Calculated properties

We ran PBE0-D3(BJ) on r2SCAN+rVV10 geometries on the reaction Si-O + HF → Si-F + H-O of one molecule with one Si-O bond in amorphous SiO2 of ordinary density, built by bond switching (mean over 3 typical bonds) (remark: barely checked against measurements; the glass is a bond-switching model; probably about 0.2 eV too low, to judge by coupled cluster on molecules) and found that its E_TS (vs. free gas + empty glass) is 1.29 eV and its activation energy relative to the molecule's lowest-energy state next to the bond is 1.57 eV.
When rhombohedral Be17Zr2 in R-3m (structure optimized with r2SCAN) is calculated with LAK + Boltzmann transport with a constant relaxation time (remark: the same calculation in r2SCAN missed its lab check on Hall coefficients for a constant mean free path), the ordinary low-field Hall coefficient R_H for B ∥ a at 295 K (negative for electrons) is 2.30 ×10⁻¹⁰ m³/C, the ordinary weak-field Hall coefficient at 295 K with the field along the c axis (negative for electron-like carriers) is 1.29 ×10⁻¹⁰ m³/C and the direction-averaged initial slope dρ_H/dB of the ordinary Hall resistivity at 295 K (negative if electron-like) is 1.97 ×10⁻¹⁰ m³/C.
When the reaction Si-C + HF → Si-F + H-C of one molecule with one Si-C bond in amorphous Si28B24N54C8H10 cell representing SiBCN with 8 at.% H (for a single 1.82 Å bond selected for its low transition-state energy, attacked Si coordinated by 3 N and 1 C, leaving C by 1 B and 2 Si at 106° and 133° to that bond) is calculated with rev-vdW-DF2 on r2SCAN+rVV10 geometries (remark: not checked against measurements; the glass is a bond-switching model; other bonds change too; this glass's gap and easiest reactions may be those of defects; counted from a lower form of the glass), the insertion energy of the intact molecule from the gas phase to a site beside the bond in the empty glass is -0.70 eV.
When gaseous WF5(NEtMe) (name: (ethylmethylamido)pentafluorotungsten) is calculated with ωB97M-V//ωB97X-D3(BJ), the W 5d AO contribution to the excess-electron MO (optimized anion) is 70 %, the F 2p AO contribution to the excess-electron MO (optimized anion) is 21 %, the proportion of the additional electron's orbital in the relaxed negative ion not described by the free atoms' occupied shells is 6 % and the rms radius of the added electron's orbital at the anion equilibrium geometry is 1.4 Å.
When the interstitial-substitutional O-P pair (P on the Cu site) in cubic copper in Fm-3m (supercell size: 108 sites) is calculated with DFT-r2SCAN, the pair separation r(O–P) for the most stable structure identified is 1.64 Å.
When gaseous AlHCl (name: chlorohydridoaluminium) is calculated with ωB97M-V//ωB97X-D3(BJ), the Al 3p AO contribution to the excess-electron MO (optimized anion) is 39 %, the Al 3s AO contribution to the excess-electron MO (optimized anion) is 35 %, the H 1s AO contribution to the excess-electron MO (optimized anion) is 14 %, the Cl 3p AO contribution to the excess-electron MO (optimized anion) is 8 %, the proportion of the additional electron's orbital in the relaxed negative ion not described by the free atoms' occupied shells is 4 % and the rms radius of the added electron's orbital at the anion equilibrium geometry is 2.0 Å.
We ran r2SCAN+rVV10//rev-vdW-DF2 on ScBr adsorbed on Al/Sc-terminated Al3Sc(111) (remark: the same calculation in rev-vdW-DF2 missed its lab check) and found that its formation energy (reference species: Sc(s), HBr(g), H2(g)) is -2.56 eV.
When SiBr3Cl adsorbed on Si-terminated ZrSi2(021) (axes c < a < b) is calculated with r2SCAN+rVV10//rev-vdW-DF2 (remark: the same calculation in rev-vdW-DF2 missed its lab check), the adsorption energy (negative values indicate binding) is -0.49 eV and the formation energy ΔE_f with respect to gaseous HCl, SiH4, HBr and H2 is -3.66 eV.
We ran DFT-PBEsol on tetragonal (P42/nmc) Hf0.5Zr0.5O2 with Te on 3.12% of the cation sites (stress-free, one quasi-random Zr16Hf15TeO64 cell) (remark: not checked against measurements) and found that its one third of the trace of the optical dielectric tensor is 5.49.
We ran ωB97M-V//ωB97X-D3(BJ) on the gas-phase dissociation GeCl3(dmp)⁺ → GeCl3 + dmp⁺ (rearranged) (dmp: 3-dimethylaminopropyl) (remark: not checked against measurements) and found that its dissociation energy at 0 K is 0.50 eV.
When the dissociation of adsorbed HI into adsorbed H and I on Si-terminated tetragonal WSi2(112) is calculated with rev-vdW-DF2 (remark: this method missed its lab check), the energy barrier for the surface reaction from the adsorbed initial state is 0.00 eV and the transition-state energy relative to the gas-phase reactant is -0.34 eV.
When an O dangling bond (backed by three Hf) with added H near the interface of amorphous HfO2 on monolayer MoS2 (depth in a-HfO2 = 2.0 Å, relative to interface 1) is calculated with HSE06+D3(BJ) (remark: one site in one model; a lower structure may be missing; not checked against measurements), the binding energy (positive if bound) relative to interstitial H 5.4 Å into the amorphous HfO2 (Fermi level at mid-gap of monolayer MoS2) is 0.11 eV and the binding energy (positive if bound) relative to interstitial H 5.4 Å into the amorphous HfO2 (Fermi level at the CBM of monolayer MoS2) is 0.11 eV.
When interstitial O in Al in Fm-3m (under 1 bar of O2, if no compound forms) is calculated with PBEsol on rescaled r2SCAN geometries (remark: the same calculation in r2SCAN missed its lab check on heats of solution; beyond the dilute limit, so only a formal value), the common logarithm of the equilibrium O-to-host atom ratio in solid solution at 100 °C is 42.1, the common logarithm of the equilibrium O-to-host atom ratio in solid solution at 400 °C is 21.4 and the common logarithm of the equilibrium O-to-host atom ratio in solid solution at 800 °C is 11.8.
When a Ga atom (bonded to 4 O at 1.83 to 1.85 Å) in amorphous In-Ga-O with In:Ga = 1:1 (melt-quench model no. 4, without defects) is calculated with DFT-r2SCAN (remark: such values missed their lab check; a learned potential made the glass), the NQCC C_Q for Ga-71 is 12.8 MHz and the EFG tensor asymmetry is 0.17.
When hexagonal zirconium diboride in P6/mmm (AlB2-type, (11-22)[11-2-3] shear, other stress components relaxed) is calculated with DFT-r2SCAN, the elastic strain energy per atom at a shear strain of 1.4% is 1.2 meV atom⁻¹, the elastic strain energy per atom at a shear strain of 3.5% is 7.4 meV atom⁻¹, the elastic strain energy per atom at a shear strain of 7% is 29.3 meV atom⁻¹, the elastic strain energy per atom at a shear strain of 10.5% is 65.0 meV atom⁻¹, the elastic strain energy per atom at a shear strain of 14% is 113.6 meV atom⁻¹ and the elastic strain energy per atom at a shear strain of 17.5% is 175.1 meV atom⁻¹.
We ran DFT-r2SCAN on an In atom (neighbours O at 2.09, 2.11, 2.12, 2.19 and 2.24 Å; nearest metal Ga at 3.25 Å; 2.36 Å from the defect) at an O vacancy (charge +2; the missing O was bonded to 2 In, 1 Ga and 1 Zn; nearest metals Zn at 2.0 Å, Ga at 2.4 Å, In at 2.4 Å, In at 2.4 Å and Zn at 3.2 Å) in a-In–Ga–Zn–O with cation ratio In:Ga:Zn = 2:1:2 (remark: not checked against measurements; a learned potential made the glass; includes a lasting rearrangement of the glass; without the cell's charged background, about 0.2 eV higher per unit of positive charge; with the core hole its sign may differ) and found that its In 1s binding energy shift without final-state effects, relative to the In average in the defect-free film is 0.69 eV and its initial-state In 1s core-level shift (CLS) from the same atom's binding energy in the pristine structure is 0.51 eV.
When the C–H complex (C_O–H_i) in monoclinic hafnia (charge +3, at a 3-fold site of O, C1 symmetry, local vibrational mode: the 5th highest of 5, an asymmetric O-C-O stretch) is calculated with DFT-r2SCAN, the kinetic energy distribution (KED) fraction for the C atom in the defect is 0.63, the normalized kinetic energy distribution (KED) weight in the mode for a neighboring O atom 1.45 Å away from the defect's C is 0.21 and the normalized kinetic energy distribution (KED) weight in the mode for a neighboring O atom 1.43 Å away from the defect's C is 0.11.
When the reaction Si-O + H2 → Si-H + H-O of one molecule with one Si-O bond in Si32C16O48H32 supercell representing OSG (SiCOH) with one CH2 bridge per three oxygen bridges (mean of representative bonds, n = 3) is calculated with r2SCAN+rVV10 (remark: barely checked against measurements; the glass is a bond-switching model; probably about 0.2 eV too low, to judge by coupled cluster on molecules), the E_TS (vs. free gas + empty glass) is 2.80 eV and the activation energy relative to the molecule's lowest-energy state next to the bond is 2.87 eV.
When pyridine adsorbed on hydroxylated β-Ga2O3(010), with 5.8 terminal OH and 5.8 bridging OH per nm² (coverage 0.73 per nm², intact) is calculated with rev-vdW-DF2//r2SCAN+rVV10 (remark: not checked against measurements), the E_ads (negative for stable adsorption) is -1.16 eV.
When the gas-phase reaction CH3C(CH2)OH → CH2CCH2 + H2O is calculated with CCSD(T)//PBE0-D3(BJ) (remark: the same calculation in ωB97M-V missed its lab check on main-group barriers), the single-step activation enthalpy at 298 K is 335.7 kJ mol⁻¹.
When the electron-attachment-induced fragmentation of vapor-phase PH2F into PHF⁻ and neutral H is calculated with ωB97M-V//ωB97X-D3(BJ) (remark: not checked against measurements), the thermodynamic threshold (T = 0 K) is 2.28 eV.
We ran DFT-r2SCAN on an extra Al atom in porous organosilicate glass (SiCOH) with two methyl groups to three Si (charge 0, mean over cells) (remark: not checked against measurements; the glass is a bond-switching model; a lower path may be missing) and found that its E_m for migration 10 Å away from the lowest-energy site is 2.49 eV.
When W6 cluster adsorbed on monolayer MoSe2 (lowest-lying isomer found, unreacted with the support) is calculated with rev-vdW-DF2 (remark: the same calculation in r2SCAN+rVV10 missed its lab check; rests on an intact structure that is metastable against reacting with the surface), the island binding energy per atom with respect to well-separated adatoms (> 0 if bound) is 3.84 eV, the E_(N−1) + E_1 − E_N (adsorbed clusters and isolated adatom) is 5.33 eV, the E_frag (4 + 2 atoms, fragments adsorbed) is 6.17 eV and the E_frag (3 + 3 atoms, fragments adsorbed) is 7.06 eV.
When an O atom (bonded to 3 Ga; 3.97 Å from the defect) at interstitial H (charge -1; as a hydroxyl; nearest metals Ga at 2.4 Å, In at 2.4 Å, Zn at 2.4 Å, In at 2.7 Å and Ga at 3.4 Å) in amorphous InGaZnO4 (cooled at 3 K/ps) is calculated with DFT-r2SCAN (remark: such values missed their lab check; a learned potential made the glass; metals trap two of the electrons, and in HSE06 such forms are almost never as stable as charge +1; includes a lasting rearrangement of the glass), the ¹⁷O quadrupolar coupling constant C_Q is 4.58 MHz and the EFG tensor asymmetry is 0.18.